First-principles data

formula, symmetry, case, method, result
Al2GaN3, "P3m1, no. 156", +1% [0001] uniaxial strain, PBEsol, "total energy per atom referenced to zero strain 1.289 meV per atom; σ (uniaxial, tension positive) 3.935 GPa"
K2TaNbO6, R3m, -4.5% biaxial strain in the (11-20) plane, LDA, total energy per atom referenced to zero strain 72.19 meV per atom; average in-plane stress (tensile positive) -21.36 GPa